hydrogenated amorphous silicon carbide (SiC:H) with 42% H (modelled as Si40C44H60), reaction Si-CH3 + HF → Si-F + CH4 of one molecule with one Si-CH3 bond, at one 1.88 Å bond picked for a low transition state, with the attacked Si bonded to 2 C and 2 Si, and the leaving C to 3 H and 1 Si at angles of 108°, 109° and 114° to the bond; transition-state theory on r2SCAN+rVV10 (remark: not checked against measurements; the glass is a bond-switching model; no tunnelling or back reaction); pre-exponential factor including the ZPE term at 900 °C (log10 of the value in s⁻¹) 12.4
hydrogenated amorphous SiCN with 39 atomic percent hydrogen (simulated as Si36N22C28H54), reaction Si-N + NH3 → Si-NH2 + H-N of one molecule with one Si-N bond, for one typical 1.72 Å bond joining the target Si (neighbors: 3 N, 1 C) to the leaving N (neighbors: 1 H, 2 Si, angles to this bond 118° and 128°); transition-state theory on r2SCAN+rVV10 (remark: not checked against measurements; the glass is a bond-switching model; other bonds change too; the highest of 2 saddles; rough, as the saddle's unstable mode wasn't resolved; no tunnelling or back reaction); pre-exponential factor including the ZPE term at 900 °C (log10 of the value in s⁻¹) 11.3
Si2N2O (amorphous), reaction Si-N + H2 → Si-H + H-N of one molecule with one Si-N bond, attack on the Si of an SiN4 unit at one 1.77 Å bond chosen for a low saddle point, leaving N shared by 3 Si at 120° and 132° to that bond; transition-state theory on r2SCAN+rVV10 (remark: not checked against measurements; a learned potential made the glass; other bonds change too; the highest of 2 saddles; rough, as the saddle's unstable mode wasn't resolved; no tunnelling or back reaction); pre-exponential factor including the ZPE term at 900 °C (log10 of the value in s⁻¹) 11.1
7 at.% F-doped silica glass (SiOF) modeled as Si36F8O68, reaction Si-O + HCl → Si-Cl + H-O of one molecule with one Si-O bond, at one 1.62 Å bond picked for a low product, with the attacked Si bonded to 1 F and 3 O, and the leaving O to 2 Si at an angle of 135° to the bond; transition-state theory on r2SCAN+rVV10 (remark: not checked against measurements; the glass is a bond-switching model; no tunnelling or back reaction); pre-exponential factor including the ZPE term at 900 °C (log10 of the value in s⁻¹) 10.9
amorphous organosilicate dielectric (SiCOH) averaging 0.67 methyl groups per silicon atom (simulated as Si27C18O45H54), reaction Si-CH3 + HF → Si-F + CH4 of one molecule with one Si-CH3 bond, a single 1.84 Å bond, picked for its low product energy, between the attacked Si (bound to 3 O, 1 C) and the leaving C (bound to 3 H, 1 Si, angles to the bond 107°, 112°, 113°); transition-state theory on r2SCAN+rVV10 (remark: not checked against measurements; the glass is a bond-switching model; no tunnelling or back reaction); pre-exponential factor including the ZPE term at 25 °C (log10 of the value in s⁻¹) 14.0; log10 rate coefficient (s⁻¹, molecule already at the bond, 400 °C) 0.7; common logarithm of the rate per bond in s⁻¹ at sorption equilibrium with 1 bar of gas at 400 °C -4.5; pre-exponential factor including the ZPE term at 400 °C (log10 of the value in s⁻¹) 13.1; log10 rate coefficient (s⁻¹, molecule already at the bond, 900 °C) 5.7; common logarithm of the rate per bond in s⁻¹ at sorption equilibrium with 1 bar of gas at 900 °C -0.1
hydrogenated amorphous silicon carbonitride (SiCN:H) with 21% H (modelled as Si46N32C26H28), reaction Si-C + NH3 → Si-NH2 + H-C of one molecule with one Si-C bond, at one 1.9 Å bond picked as typical, with the attacked Si bonded to 2 N and 2 C, and the leaving C to 2 H and 2 Si at angles of 107°, 110° and 112° to the bond; transition-state theory on r2SCAN+rVV10 (remark: not checked against measurements; the glass is a bond-switching model; other bonds change too; the highest of 2 saddles; includes the molecule's move from another atom, where it may react more easily; a higher saddle may lie on the way; no tunnelling or back reaction); pre-exponential factor including the ZPE term at 25 °C (log10 of the value in s⁻¹) 14.1; pre-exponential factor including the ZPE term at 400 °C (log10 of the value in s⁻¹) 13.6; pre-exponential factor including the ZPE term at 900 °C (log10 of the value in s⁻¹) 13.4
B- and P-doped silica glass with B:P:Si = 3:2:14 (simulated as Si28B6P4O75), reaction P-O + HF → P-F + H-O of one molecule with one P-O bond, single representative site, bond length 1.56 Å, bond angle 151° at the leaving O, nearest neighbors 4 O for the attacked P and 1 P and 1 Si for the leaving O; transition-state theory on r2SCAN+rVV10 (remark: not checked against measurements; the glass is a bond-switching model; other bonds change too; the highest of 3 saddles; the H passes by way of another atom; a higher saddle may lie on the way; no tunnelling or back reaction); pre-exponential factor including the ZPE term at 900 °C (log10 of the value in s⁻¹) 11.9
Si3N4 (amorphous), reaction Si-N + H2S → Si-SH + H-N of one molecule with one Si-N bond, for one representative 1.74 Å Si–N bond, attacked Si coordinated by 4 N, leaving N by 3 Si, at 109° and 130° to the breaking bond; transition-state theory on r2SCAN+rVV10 (remark: not checked against measurements; a learned potential made the glass; other bonds change too; includes the molecule's move from another atom, where it may react more easily; the attacked bond doesn't fully break; no tunnelling or back reaction); pre-exponential factor including the ZPE term at 25 °C (log10 of the value in s⁻¹) 15.4; log10 rate coefficient (s⁻¹, molecule already at the bond, 400 °C) 7.4; pre-exponential factor including the ZPE term at 400 °C (log10 of the value in s⁻¹) 14.3; log10 rate coefficient (s⁻¹, molecule already at the bond, 900 °C) 10.0; pre-exponential factor including the ZPE term at 900 °C (log10 of the value in s⁻¹) 13.9
Si4O5N2 (amorphous), reaction Si-N + H2O → Si-OH + H-N of one molecule with one Si-N bond, for one typical Si–N bond of length 1.73 Å, Si bound to 2 O and 2 N, departing N bound to 3 Si, Si–N–Si angles of 107° and 129° to this bond; transition-state theory on r2SCAN+rVV10 (remark: not checked against measurements; a learned potential made the glass; other bonds change too; includes the molecule's move from another atom, where it may react more easily; the attacked bond doesn't fully break; no tunnelling or back reaction); pre-exponential factor including the ZPE term at 25 °C (log10 of the value in s⁻¹) 14.9; log10 rate coefficient (s⁻¹, molecule already at the bond, 400 °C) -0.4; pre-exponential factor including the ZPE term at 400 °C (log10 of the value in s⁻¹) 13.8; log10 rate coefficient (s⁻¹, molecule already at the bond, 900 °C) 5.3; pre-exponential factor including the ZPE term at 900 °C (log10 of the value in s⁻¹) 13.4
silicon-rich hydrogenated amorphous silicon nitride (SiN:H) with 13% H (modelled as Si52N56H16), reaction Si-H + H2O → Si-OH + H2 of one molecule with one Si-H bond, at one 1.49 Å bond picked as typical, with the attacked Si bonded to 1 H, 1 N and 2 Si, and the leaving H to 1 Si; transition-state theory on r2SCAN+rVV10 (remark: not checked against measurements; the glass is a bond-switching model; no tunnelling or back reaction); pre-exponential factor including the ZPE term at 25 °C (log10 of the value in s⁻¹) 13.3; log10 rate coefficient (s⁻¹, molecule already at the bond, 400 °C) -4.6; common logarithm of the rate per bond in s⁻¹ at sorption equilibrium with 1 bar of gas at 400 °C -6.7; pre-exponential factor including the ZPE term at 400 °C (log10 of the value in s⁻¹) 12.3; log10 rate coefficient (s⁻¹, molecule already at the bond, 900 °C) 2.2; common logarithm of the rate per bond in s⁻¹ at sorption equilibrium with 1 bar of gas at 900 °C -1.8
organosilicate glass (SiCOH) with one methyl group to each Si (modelled as Si22C22O33H66), reaction Si-CH3 + H2 → Si-H + CH4 of one molecule with one Si-CH3 bond, at one 1.85 Å bond picked for a low product, with the attacked Si bonded to 3 O and 1 C, and the leaving C to 3 H and 1 Si at angles of 110°, 110° and 113° to the bond; transition-state theory on r2SCAN+rVV10 (remark: not checked against measurements; the glass is a bond-switching model; other bonds change too; no tunnelling or back reaction); pre-exponential factor including the ZPE term at 25 °C (log10 of the value in s⁻¹) 11.1; log10 rate coefficient (s⁻¹, molecule already at the bond, 400 °C) -11.6; common logarithm of the rate per bond in s⁻¹ at sorption equilibrium with 1 bar of gas at 400 °C -17.1; pre-exponential factor including the ZPE term at 400 °C (log10 of the value in s⁻¹) 11.1; log10 rate coefficient (s⁻¹, molecule already at the bond, 900 °C) -2.1; common logarithm of the rate per bond in s⁻¹ at sorption equilibrium with 1 bar of gas at 900 °C -7.1
amorphous SiO2 with one OH group per six Si atoms (Si36O75H6 model), reaction Si-O + H2 → Si-H + H-O of one molecule with one Si-O bond, single typical site: bond length 1.61 Å, Si under attack with 4 O neighbors, departing O with 2 Si neighbors and a bond angle of 157°; transition-state theory on r2SCAN+rVV10 (remark: not checked against measurements; the glass is a bond-switching model; no tunnelling or back reaction); pre-exponential factor including the ZPE term at 900 °C (log10 of the value in s⁻¹) 11.4
Al2O3 (amorphous), reaction Al-O + NH3 → Al-NH2 + H-O of one molecule with one Al-O bond, attack on the Al of an AlO5 unit at one 1.83 Å bond chosen for a low saddle point, leaving O shared by 3 Al at 118° and 148° to that bond; transition-state theory on r2SCAN+rVV10 (remark: not checked against measurements; a learned potential made the glass; other bonds change too; no tunnelling or back reaction); pre-exponential factor including the ZPE term at 25 °C (log10 of the value in s⁻¹) 14.5; pre-exponential factor including the ZPE term at 400 °C (log10 of the value in s⁻¹) 13.7; pre-exponential factor including the ZPE term at 900 °C (log10 of the value in s⁻¹) 13.5
SiO2 (amorphous), reaction Si-O + HBr → Si-Br + H-O of one molecule with one Si-O bond, one bond selected for low ETS, r = 1.64 Å, CN(attacked Si) = 4 O, CN(leaving O) = 2 Si, θ(Si–O–Si) = 128°; transition-state theory on r2SCAN+rVV10 (remark: not checked against measurements; a learned potential made the glass; rough, as the saddle's unstable mode wasn't resolved; no tunnelling or back reaction); pre-exponential factor including the ZPE term at 900 °C (log10 of the value in s⁻¹) 11.2
SiOCN (amorphous, 11 at% H, model formula Si40O40N18C10H14), reaction Si-O + NH3 → Si-NH2 + H-O of one molecule with one Si-O bond, single typical site: bond length 1.64 Å, Si under attack with 4 O neighbors, departing O with 2 Si neighbors and a bond angle of 114°; transition-state theory on r2SCAN+rVV10 (remark: not checked against measurements; the glass is a bond-switching model; the search may have missed a lower form; no tunnelling or back reaction); pre-exponential factor including the ZPE term at 900 °C (log10 of the value in s⁻¹) 13.8
Si42C10O64 model of amorphous silicon oxycarbide containing 9 at.% carbon and no hydrogen, reaction Si-O + H2 → Si-H + H-O of one molecule with one Si-O bond, one bond selected for low ETS, r = 1.67 Å, CN(attacked Si) = 4 O, CN(leaving O) = 2 Si, θ(Si–O–Si) = 158°; transition-state theory on r2SCAN+rVV10 (remark: not checked against measurements; the glass is a bond-switching model; no tunnelling or back reaction); pre-exponential factor including the ZPE term at 25 °C (log10 of the value in s⁻¹) 9.1; log10 rate coefficient (s⁻¹, molecule already at the bond, 400 °C) -2.8; common logarithm of the rate per bond in s⁻¹ at sorption equilibrium with 1 bar of gas at 400 °C -4.9; pre-exponential factor including the ZPE term at 400 °C (log10 of the value in s⁻¹) 9.2; log10 rate coefficient (s⁻¹, molecule already at the bond, 900 °C) 2.2; common logarithm of the rate per bond in s⁻¹ at sorption equilibrium with 1 bar of gas at 900 °C 0.1